Computed values

Q: What does PET-OMAD-S (machine-learned potential) give for Si₂GeSn [Cm] (uniaxially strained by -0.5% along [010])?
A: The lowest optical-branch frequency at the BZ center (negative for an imaginary mode) is 37.30 cm-1.

Task: estimate the DFT-r2SCAN result for InAlPSb [R3m] (uniaxially strained by -1.2% along [11̄00]) (remark: without LO-TO splitting).
Answer: top zone-centre optical mode 427 cm-1

Task: estimate the DFT-PBEsol result for Ca₂SnGeAs₄ [I4̄].
Answer: hole effective mass (harmonic mean over directions) 0.196 mₑ

Task: estimate the DFT-HSE06 result for Zn₂GaAl [C2/m].
Answer: mean atomic volume 16.2 A^3/atom

Task: estimate the DFT-PBEsol result for MgZn₄SSe₄ [R3m].
Answer: lowest optical-branch frequency at the BZ center (negative for an imaginary mode) 32.87 cm-1, mean electronic dielectric constant ε_∞ 6.595, static refractive index n(0) averaged over directions 2.568 and birefringence n_∥ − n_⊥ relative to the optic axis -0.037

Task: estimate the PET-MAD-S 1.6 (machine-learned potential) result for B₂NP [I4̄2d].
Answer: C44 253.5 GPa, ν (Hill average) 0.143, theoretical Vickers hardness (H_v, empirical model) 33.63 GPa, longitudinal acoustic velocity (polycrystalline average) 12.91 km s⁻¹, transverse sound velocity v_t of the polycrystalline aggregate 8.334 km s⁻¹ and Debye temperature (elastic) 1328 K

Q: What does DFT-HSE06 give for Al2Te2S [P1]?
A: The computed energy band gap is 2.12 eV.

Task: estimate the GFN1-xTB (tight binding) result for GeSi₅C₂ [Pmm2].
Answer: mean atomic volume 16.1 A^3/atom

Q: What does MACE-MPA-0 (machine-learned potential) give for YPdZn₂Al [Imm2] (remark: without LO-TO splitting)?
A: The top zone-centre optical mode is 229 cm-1.

Q: What does HSEsol give for IrNi₂MgB [P4/mmm]?
A: The mean atomic volume is 11.7 A^3/atom.

Task: estimate the DFT-PBEsol result for rock-salt lanthanum monoxide (-1.5% isotropic strain within the (001) plane).
Answer: basal-plane resistivity scaling figure of merit (ρ_0λ) 8.304 10⁻¹⁶ Ω m², ρλ along the c-axis 8.603 10⁻¹⁶ Ω m², E(ε) − E(0) 7.650 meV atom⁻¹ and mean in-plane stress (negative in compression) -5.168 GPa

Q: What does DFT-PBEsol give for InGaTe₂ [R3̄m]?
A: The resistivity ρ at 300 K is 18.5 μΩ cm.

Q: What does optPBE-vdW give for Rb₅AuI₄ [I4/mmm] ((001) in-plane biaxial strain of +1.5%, no out-of-plane cell relaxation)?
A: The E(ε) − E(0) is 1.987 meV atom⁻¹ and the mean in-plane stress (negative in compression) is 0.421 GPa.

Task: estimate the DFT-PBEsol result for CaReF₆ [R3̄] (-2% isotropic strain within the (112̄0) plane).
Answer: lowest optical-branch frequency at the BZ center (negative for an imaginary mode) 38.00 cm-1

Q: What does PET-MAD-S 1.6 (machine-learned potential) give for Rb₃YBr₆ [R3̄]?
A: The mean atomic volume is 41.6 A^3/atom.

Q: What does PBEsol+D3 give for Ga₄NP₂Sb [P4̄m2] (remark: doubtful: it includes the strain energy of another functional's geometry)?
A: The formation enthalpy is -0.16 eV/atom.

Q: What does DFT-PBEsol give for Be₄CdTe₅ [I4̄m2] (uniaxially strained by -1.6% along [001])?
A: The lowest optical-branch frequency at the BZ center (negative for an imaginary mode) is 39.51 cm-1.

Task: estimate the OFR2 result for Sc₂HfSnC [P4/mmm].
Answer: mean atomic volume 18.0 A^3/atom

Q: What does r2SCAN-L give for SrAg₂GaSi [I4mm]?
A: The formation enthalpy is -0.28 eV/atom.

Task: estimate the DFT-r2SCAN result for CdZnAl₄O₈ [F4̄3m].
Answer: CBM effective mass 0.35 mₑ

Task: estimate the DFT-PBEsol result for TaRh [P21/m].
Answer: formation enthalpy -0.47 eV/atom

Task: estimate the PET-OMAD-S (machine-learned potential) result for GaAl₄N₅ [Imm2] (uniaxially strained by -0.5% along [100]).
Answer: mean atomic volume 10.6 A^3/atom

Task: estimate the DFT-r2SCAN result for W2TaAl3 [Cmmm].
Answer: mean atomic volume 15.6 A^3/atom

Q: What does DFT-PBEsol give for Co₉Ni₂Ir [P6̄2m]?
A: The mean atomic volume is 10.8 A^3/atom.

Task: estimate the MS1 result for Mg₃ZnO₄ [Cmmm] (+2.4% isotropic strain within the (001) plane).
Answer: E(ε) − E(0) 12.16 meV atom⁻¹ and mean in-plane stress (negative in compression) 8.170 GPa

Q: What does DFT-PBEsol give for P₄Te₃ [R3̄m]?
A: The C33 is 84.97 GPa, the C44 is 75.00 GPa, the ν (Hill average) is 0.245, the longitudinal acoustic velocity (polycrystalline average) is 4.616 km s⁻¹, the transverse sound velocity v_t of the polycrystalline aggregate is 2.682 km s⁻¹ and the Debye temperature (elastic) is 318.5 K.

Q: What does DFT-HSE06 give for Fr2AsOCl4F [I4mm]?
A: The unit-cell edge length c is 10.78 angstrom, the D_calc is 4.179 g/cm³, the mean NN distance is 2.420 angstrom, the shortest O nearest-neighbour distance is 1.651 angstrom and the distance from oxygen to the furthest atom in its first coordination sphere is 1.651 angstrom.

Q: What does HSEsol give for Mo₂GaC MAX phase?
A: The electronic density of states near the Fermi level (within about 0.2 eV) is 0.427 states/eV per atom.

Q: What does DFT-PBEsol give for Mg2BeTe3 [Cc]?
A: The CBM effective mass is 0.37 mₑ.

Task: estimate the AM05 result for PdIn₂ [P4/mmm].
Answer: C13 74.27 GPa, C33 156.6 GPa, C44 16.02 GPa, ν (Hill average) 0.370, longitudinal acoustic velocity (polycrystalline average) 3.492 km s⁻¹ and transverse sound velocity v_t of the polycrystalline aggregate 1.587 km s⁻¹

Q: What does LDA (VWN) give for Mo3Co [Pm-3n]?
A: The electronic density of states near the Fermi level (within about 0.2 eV) is 1.291 states/eV per atom, the spin polarisation of the electronic states near the Fermi level is -23.71 % and the highest spin moment of any atom is 0.766 Bohr magnetons.

Q: What does rVV10 give for Pt3TeSe5 [R3]?
A: The electronic density of states near the Fermi level (within about 0.2 eV) is 0.286 states/eV per atom.